Simulation summary

According to r2SCAN, Ni8SiAs2 [C2/m, No. 12] has a density of electronic states at εF of 0.56 per eV per atom.